compound, symmetry, case, experiment, functional, remark, theoretical bandgap [eV]
L10 InMg, -, biaxially strained by -2% in the (110) plane, -, PW91, -, 0.00
Li2MgSb (lithium magnesium antimonide), P63/mmc, -, -, HSE06, -, 0.00
t-Te, -, +1% [1-100] uniaxial strain, "unstrained Te (hexagonal, P3121): band gap 0.34 eV", B3LYP, -, 0.67
O6Pb3S, -, nanosheet, -, GLLB-SC, -, 4.74
ordered Ga0.5Al0.5P0.5As0.5, P3m1, biaxially strained by +1% in the (0001) plane, -, HSE06@PBE, -, 1.81
MoO6S, P4212, -, -, HSE06, -, 1.13
intermetallic CoNi2Fe2, R3m, -, -, vdW-DF, -, 0.00
intermetallic LaZn2, Imma, at 6 GPa, -, r²SCAN, -, 0.00
InNbO4 (indium niobium oxide), Cmmm, biaxially strained by +3.6% in the (010) plane, -, GW (G0W0@PBEsol), -, 3.08
CuCr2S4, Fd-3m, at 5 GPa, "CuCr2S4 (spinel, Fd-3m) at ambient pressure: band gap 0 eV (metallic, no gap)", r²SCAN, -, 0.00
NbPt3SSe7, Pm, -, -, optB88-vdW, -, 0.00
ordered Cd2MnSe1.5Te1.5, Pm, biaxially strained by -3.6% in the (001) plane, -, HSE06, -, 1.17
hexagonal GeSb4Te7, P-3m1, biaxially strained by +1% in the (0001) plane, "GeSb4Te7 (amorphous): optical gap 0.5 eV (film, optical transmission)", PBE0@PBE, "doubtful: the step to a band edge, which was taken from another method's bands, may not hold here", 0.67
Na2WO4, Cmcm, -, -, optB88-vdW, -, 4.46
HSi, P-3m1, biaxially strained by -1% in the (0001) plane, -, GW (G0W0@PBE), -, 3.04
ordered Mg0.75Zn0.25F2, Cmmm, -, -, WC, -, 5.49
MoO3, -, "sheet, -2% biaxial strain in its plane", -, HSE06@PBE, -, 3.15
ordered LiCuSe0.5Te0.5, P4mm, -, -, PBEsol, -, 0.72
Tl4V2O7 (thallium vanadium oxide), P-3m1, -1% [1-100] uniaxial strain, -, PW91, -, 2.61
LiNbO2 (lithium niobium oxide), P3m1, at 2 GPa, -, rev-vdW-DF2, -, 0.00
InGa4AlN6 (indium gallium aluminum nitride), Cm, -, -, HSE06@PBE, -, 2.79
Al3N2Sb, P3m1, -, -, PBEsol, -, 0.00
NaScZn4As4 (sodium scandium zinc arsenide), P2/m, -, -, PW91, -, 0.00
6H-SiC, P63mc, started as P63mc, "band gap 3.0 eV (6H, indirect)", PBEsol+D3(BJ), -, 1.91